DFT results

We ran PBEsol+DMFT on Mn3Co7 (P4/mmm) (remark: not the ground state) and found that its largest paramagnetic-state d-shell local moment at long times is 1.034 μB, its instantaneous d-shell moment (maximum over sites) is 2.266 μB and its quasi-particle mass in units of the bare band mass is 2.028.